Calculated properties

When Ba2SnTiO6 in P4/mmm (started as Pmm2) is calculated with WC, the energy of formation is -2.82 eV per atom.
When infinite-layer CaCuO2 is calculated with r²SCAN-L, the energy of formation is -1.97 eV per atom.
We ran DFT-r2SCAN on CoNi4Ag3 in Cmmm and found that its energy of formation is 0.31 eV per atom.
We ran SevenNet-l3i5 (machine-learned potential) on Mg2Ir3Ga in R-3m, No. 166 and found that its energy of formation is -0.42 eV per atom.
We ran DFT-HSE06 on Mn3Fe2Co3 in Pmm2, No. 25 (remark: doubtful: it includes the strain energy of another functional's geometry) and found that its energy of formation is 0.69 eV per atom.
We ran DFT-r2SCAN on FeCo2Pt5 in Imma, No. 74 and found that its energy of formation is -0.21 eV per atom.
When MnBBiO in Pmc21 is calculated with DFT-PBEsol, the energy of formation is -0.37 eV per atom.
We ran DFT-HSE06 on FrAgCu2S2 in C2/m, No. 12 (remark: doubtful: it includes the strain energy of another functional's geometry) and found that its energy of formation is -0.60 eV per atom.
When Co5GaAl4 in P4/mmm is calculated with DFT-PBEsol, the energy of formation is -0.56 eV per atom.
We ran PET-OMat-S (machine-learned potential) on HfPtCuIn in P4222 and found that its energy of formation is -0.46 eV per atom.
When AgGeSeF in P4/nmm is calculated with DFT-HSE06 (remark: doubtful: it includes the strain energy of another functional's geometry), the energy of formation is -0.70 eV per atom.
We ran DFT-HSE06 on Cs3Na3Bi2 in P3m1, No. 156 and found that its energy of formation is -0.40 eV per atom.
When LuYMg6 in P4/mmm, No. 123 is calculated with DFT-PBEsol, the energy of formation is -0.04 eV per atom.
When antiperovskite Ni3GaC is calculated with r²SCAN+rVV10, the energy of formation is -0.09 eV per atom.
We ran MACE-MPA-0 (machine-learned potential) on Ni4Ru3Al in Pmmm, No. 47 and found that its energy of formation is -0.05 eV per atom.
When NbAu4 in I4/mmm is calculated with r²SCAN+D3(BJ)+SOC, the energy of formation is -0.12 eV per atom.